Computed values

WC predicts that KNaOsO₄ (space group I4̄) has an E_f of -1.4 eV per atom.
rVV10 gives NbSn₃S₂Se₆ (space group P3m1) (remark: doubtful: it relaxed to a cell whose proportions differ from the given one's by over 8%) a density of states within about 0.4 eV of the Fermi energy of 0.538 states/eV per atom.
r2SCAN predicts that GeSiN₂O (space group Cm) has an E_f of -1.2 eV per atom.
rVV10 gives TiV₂SnS₈ (space group P2/m) a density of states within about 0.4 eV of the Fermi energy of 0.542 states/eV per atom, a spin polarization ratio near the Fermi energy of 62.66 %, a GH of 24.16 GPa, an isotropic Young's modulus in the Voigt–Reuss–Hill (VRH) scheme of 60.98 GPa, a largest local magnetic moment (spin contribution) of 1.050 μ_B and a νH of 0.262.